silicon, vacancy–tin defect pair (V_Si–Sn_Si), charge -1, spin 1/2, about C2h symmetry | DFT-HSE06 (remark: sensitive to the k-mesh) | combined contribution of all silicon atoms to the net spin magnetisation: 1.01 electrons | combined contribution of all tin atoms to the net spin magnetisation: -0.01 electrons